Calculated properties

With r2SCAN on HSE06 geometries, we obtain for Sn on Hf's site next to interstitial O in monoclinic HfO2 in P21/c (charge -1, spin 1/2, about C1 symmetry, nucleus: O with 1 O at 2.04 Å and 3 Hf at 2.08 to 2.20 Å, 2.04 Å from the atom with the most spin) (remark: this charge is never the stable one; in a test radical the isotropic part was over 25% off the all-electron value) an isotropic hyperfine interaction with the oxygen-17 nucleus of -70.0 MHz and an anisotropic ¹⁷O hyperfine coupling constant b (A∥ = a + 2b) of -63.2 MHz. With r2SCAN, we obtain for the 20 O atoms (those within 4 Å of the defect) at an O vacancy with one H 4.2 Å away (charge -1; as H on metal; the missing O was bonded to 2 In and 2 Ga; the metals nearest to the vacant site are In at 1.6 Å, Zn at 1.8 Å, Ga at 1.9 Å, Ga at 3.1 Å and Ga at 3.6 Å) in amorphous 2:3:1 indium-gallium-zinc oxide (remark: not checked against measurements; a learned potential made the glass; it may ionize in a larger cell; metals trap two of the electrons, and in HSE06 such forms are almost never as stable as charge +1; without the cell's charged background, about 0.2 eV higher per unit of positive charge) an average initial-state O 1s core-level binding energy shift relative to the same atoms in the defect-free structure of -0.08 eV. With r2SCAN+rVV10//rev-vdW-DF2, we obtain for H elimination from adsorbed SiH2I2 to adsorbed SiHI2 on Si-terminated IrSi(011) (lattice axes b < a < c) carrying 19.1 Ir/nm² (cell cross-section 1.57 nm^2) (remark: the same calculation in rev-vdW-DF2 missed its lab check on clean surfaces' barriers; the saddle has no imaginary mode on a rigid slab; the surface itself rearranges) a transition-state energy relative to the gas-phase reactant of -1.55 eV. With HSE06, we obtain for substitutional N on an O site with added H near the amorphous Al2O3/amorphous In3GaZn2O8 interface (a-In3GaZn2O8 side of interface 1, d = 6.9 Å) (remark: one site in one model; a metastable level; the glass itself may hold the carrier; includes a wider rearrangement of the stack; its depth differs with its charge; this method missed its lab check) a thermodynamic transition level ε(+3/+2) relative to the valence band maximum of amorphous In3GaZn2O8 of 1.70 eV. Calculations on thermal Co ALD on Co(0001) using Co(Me-amd)2 followed by Zn(C2H5)2 (doses: 10 Pa for 2 s then 100 Pa for 10 s, with 5 s purges, Me-amd: N,N'-dimethylacetamidinate) with a mean-field microkinetic model on RPBE//rev-vdW-DF2 (worse than guessing on published processes) (remark: this model missed its lab check; the model has no sink for the precursor's carbon, so any that stays limits growth; saturation is unsure, as dense layers rebuild the surface; no growth of Co, with solid C favoured; that may be false, as this functional puts deposition too far uphill) yield a net per-cycle Co growth at 100 °C of 0.00 atoms/nm², a net per-cycle Co growth at 200 °C of 0.00 atoms/nm², a net per-cycle Co growth at 300 °C of 0.00 atoms/nm² and a net per-cycle Co growth at 400 °C of 0.00 atoms/nm². With HSE06, we obtain for the C-Sc pair (C_i–Sc_Si) in 4H-carborundum (4H polytype, charge 0, spin 1/2, on the quasi-cubic site of Si, about Cs symmetry, nucleus: Sc with 6 C at 2.09 to 2.61 Å, part of the defect, 2.34 Å from the atom with the most spin) a spin-up minus spin-down electron count in the atom's Voronoi cell of 0.141 electrons, a site-projected net spin of p character (PAW sphere) of 0.005 electrons and a d-orbital spin population in the atom's PAW sphere of 0.141 electrons. With transition-state theory on rev-vdW-DF2 with r2SCAN+rVV10's prefactor, we obtain for a Sb adatom on bare InAs(110) (remark: the same calculation in r2SCAN+rVV10 missed its lab check on barriers; the prefactor is assumed, and may be tenfold off) a rate constant k_hop(25 °C) per path, easiest direction of 4.1e+08 s⁻¹, a rate constant k_hop(100 °C) per path, easiest direction of 2.5e+09 s⁻¹, a rate constant k_hop(250 °C) per path, easiest direction of 1.9e+10 s⁻¹ and a rate constant k_hop(400 °C) per path, easiest direction of 5.8e+10 s⁻¹. Calculations on gas-phase ligand exchange between BCl(CH3)2 and Al(CH3)3 to form B(CH3)3 and Al(CH3)2Cl with transition-state theory with Eckart tunneling on r2SCAN-D4//ωB97X-D3(BJ) (remark: not checked against measurements; overstated, as the saddle lies below the reactants) yield a common logarithm of the high-pressure limiting rate coefficient in cm³ molecule⁻¹ s⁻¹ at 100 °C of -12.7, a common logarithm of the high-pressure limiting rate coefficient in cm³ molecule⁻¹ s⁻¹ at 200 °C of -13.2, a common logarithm of the high-pressure limiting rate coefficient in cm³ molecule⁻¹ s⁻¹ at 300 °C of -13.4 and a common logarithm of the high-pressure limiting rate coefficient in cm³ molecule⁻¹ s⁻¹ at 400 °C of -13.6. With optB86b-vdW on r2SCAN geometries, we obtain for Ti diffusion by exchange with a vacancy in rhodium aluminide (RhAl) in #221 (substitutional on the Al site, paired with an Al vacancy, chemical potentials limited by the elemental phases or spontaneous vacancy formation, competing compounds neglected) (remark: the same calculation in r2SCAN missed its lab check; diffusion in real samples may be far faster) a diffusion activation energy at the equilibrium vacancy concentration under Rh-rich conditions of 2.61 eV and a diffusion activation energy at the equilibrium vacancy concentration under Al-rich conditions of 4.34 eV. With r2SCAN, we obtain for a Ga atom (bonded to 4 O; to 5 O without the defect; 2.51 Å from the defect) at an O vacancy with one H 2.6 Å away (charge -1; as H on metal; the missing O was bonded to 3 In and 1 Ga; the metals nearest to the vacant site are In at 1.7 Å, Ga at 2.2 Å, In at 2.2 Å, Ga at 2.5 Å and Ga at 3.5 Å) in amorphous In-Ga oxide (In:Ga = 2:1) (remark: such values missed their lab check; a learned potential made the glass; metals trap two of the electrons, and in HSE06 such forms are almost never as stable as charge +1) a quadrupole interaction constant C_Q of the ⁷¹Ga nucleus of -25.0 MHz and an asymmetry ηQ of the quadrupole coupling tensor of 0.82. Calculations on Sb on Zn's site in wurtzite ZnO in P63mc (net spin 1 μB at charge +2 and 0 μB at charge +1) with r2SCAN (remark: one charge is never the lowest (negative U); such values missed their lab check) yield a relaxation energy in charge state +2, from the equilibrium geometry of charge state +1 of 0.73 eV, a dimensionless Huang–Rhys coupling constant S for the defect relaxing in charge state +2 from its charge +1 geometry of 38, an effective phonon energy ħΩ in charge state +2, along the +2/+1 configuration coordinate of 15 meV, a relaxation energy in charge state +1, from the equilibrium geometry of charge state +2 of 0.62 eV, a dimensionless Huang–Rhys coupling constant S for the defect relaxing in charge state +1 from its charge +2 geometry of 24 and an effective phonon energy ħΩ in charge state +1, along the +2/+1 configuration coordinate of 19 meV. Calculations on Mn_Ga at the (110) APB in gallium(III) arsenide (GaAs) in #216 (after a lateral shift from the ideal structure, charge state -1) with r2SCAN (VASP) yield a Bader charge of Mn at the site nearest the fault plane of 0.8 e, a minimum Mn–As separation for the site nearest the fault plane of 2.467 Å, a Mn off-site displacement (site nearest the fault plane) of 0.17 Å, a Bader charge of Mn far from the fault of 0.9 e, a d_min(Mn–As) far from the fault of 2.483 Å and a Mn off-site displacement (far from the fault plane) of 0.01 Å. Calculations on the gas-phase dissociation GaCl(NEt2) → Ga(NEt2) + Cl with CCSD(T)//ωB97X-D3(BJ) (remark: not checked against measurements) yield a bond dissociation energy (BDE) at 0 K of 2.44 eV. Calculations on gas-phase ligand exchange between RuF5 and SiH2I2 to form RuF4I and SiH2FI with ωB97X-D3(BJ) yield an entropy of reaction at 298 K and 1 bar of 4.9 J/(mol K) and a ΔZPE_rxn of 0.7 kJ/mol. With rev-vdW-DF2, we obtain for monolayer PtSe2 on a polar monolayer of CuBiP2S6 (√3×√3 on 1×1 cells, rotated by 30°, the polar layer strained to fit, the polar layer's dipole away from PtSe2, which lies on its side without the Cu) (remark: not checked against measurements; sensitive to the choice of valence shells) an interlayer BE of 17.05 meV/Å² and a distance from the top atomic plane of the lower layer to the bottom atomic plane of the upper layer of 3.050 Å. With CCSD(T) with measured sublimation enthalpies and rev-vdW-DF2's formation energy of the solid, we obtain for the reaction Ti(CH3)2Cp2(g) + 2/3 Si3H8(g) → TiSi2(s) + 4 CH3CCH(g) + 8/3 H2(g) an enthalpy of reaction at 298 K of 4.88 eV. Calculations on the reaction Ru(hfac)2(CO)2* → Ru(hfac)(CO)2* + hfac* on Ru(0001) precovered with 23.9 B per nm² (1.59 nm² cell, hfac: hexafluoroacetylacetonate) with optB88-vdW//rev-vdW-DF2 (remark: the same calculation in rev-vdW-DF2 missed its lab check on clean surfaces' barriers; the surface itself rearranges; the search may have missed a lower arrangement of the layer; the clean surface was searched harder than the layer; only an estimate, as no saddle converged; the clean surface's value is doubtful; it binds differently on the clean surface) yield a ΔEa,app (covered − clean), with gas-phase reference states of 1.93 eV. Calculations on Re replacing Ti in rutile titania in #136 (total spin moment of 3 μB in the 0 charge state and 4 μB in the -1 charge state) with HISS (remark: the spin is unsure; depends on the cell's size; from an extrapolated curve; such values missed their lab check) yield a relaxation energy in charge state -1, from the equilibrium geometry of charge state 0 of 1.05 eV and a dimensionless Huang–Rhys coupling constant S for the defect relaxing in charge state -1 from its charge 0 geometry of 16. Calculations on an O atom (bonded to S) of intact adsorbed MeSO3H on amorphous Al2O3 with 7.2 OH per nm² (coverage 0.90 per nm²) with PBEsol ΔSCF on r2SCAN+rVV10 geometries (remark: not checked against measurements; one small patch, and a learned potential made the glass; the surface is metastable, as it has a lower form; at best metastable, as a reacted form is lower) yield a core-level O 1s binding-energy shift (relative to O bonded to S in gaseous MeSO3H, 1.43 Å from its heavy neighbour) of -0.87 eV. With DD-PBE0 on HSE06 geometries, we obtain for the Y-Al pair (Y_Zr–Al_Hf) in ordered Hf0.5Zr0.5O2 in #7 (polar orthorhombic phase, Hf and Zr in alternate (001) planes, charge -1, spin 1/2, about C1 symmetry, nucleus: Y with 7 O at 2.13 to 2.45 Å, part of the defect, 2.45 Å from the atom with the most spin) (remark: this charge is never the stable one; the isotropic part lacks core polarization) a ⁸⁹Y isotropic hyperfine coupling constant of 0.98 MHz and a ⁸⁹Y uniaxial hyperfine constant (A∥ − a_iso)/2 of -0.50 MHz. With HSE06, we obtain for the Ar interstitial in ordered Ga0.125Al0.875N in #8 (ordered alloy) (remark: this charge state isn't settled) a distance between Ar and its nearest neighbor Al in the +4 charge state of 2.40 Å, a distance between Ar and its nearest neighbor Al in the +2 charge state of 2.26 Å, a distance between Ar and its nearest neighbor N in the +1 charge state of 2.06 Å, a distance between Ar and its nearest neighbor Al in the 0 charge state of 2.07 Å and a distance between Ar and its nearest neighbor Al in the -2 charge state of 2.09 Å. With harmonic transition-state theory on optB88-vdW//rev-vdW-DF2, we obtain for SiH2Cl2* dissociation to SiH2Cl* + Cl* on the (112) face of Si-terminated tetragonal WSi2 carrying 4.8 CH3 per nm² (cell cross-section 1.24 nm^2) (remark: the same calculation in rev-vdW-DF2 missed its lab check on clean surfaces' barriers; the surface itself rearranges; the layer rearranges into a higher form than its reference, and a lower one may exist; the barrier may be too high, as the path starts above the reactants' lowest state) a 300 °C reverse rate constant per site at unit coverages, log10(k/s⁻¹) of 3.1. With RPBE//rev-vdW-DF2, we obtain for the reaction Al(C2H5)2(acac)* → Al(C2H5)(acac)* + C2H5* on Al/Cu-terminated θ-CuAl2(101) (acac: acetylacetonate) (remark: this method puts whole depositions too far uphill) a ΔrE for separately adsorbed species of -0.62 eV. With r2SCAN, we obtain for As on the Si site at the tetragonal MoSi2(110)/O-terminated α-quartz SiO2(0001) coincidence interface (on the highest-compression Si site, 1 solute per 1.59 nm², 9:7 surface-cell ratio, 19° in-plane rotation, SiO2 under 4.4% and 4% strain) (remark: not checked against measurements; an idealized interface, with no sites tried inside the SiO2; the partner has distorted) a bulk-to-segregation-site energy difference for the solute, substitutional in bulk MoSi2 as reference (negative = exothermic segregation) of 1.52 eV.